## Si, platinum at a substitutional site neighboring the fluorine interstitial, charge 0, spin 1/2, about Cs symmetry, nucleus: Si with 3 Si at 2.34 to 2.36 Å and 1 Pt at 2.35 Å, 2.35 Å from the atom with the most spin, mean of 2 alike
DD-PBE0 on HSE06 geometries results
remark: sensitive to the k-mesh
spin density integrated over the atom's Voronoi cell: 0.143 electrons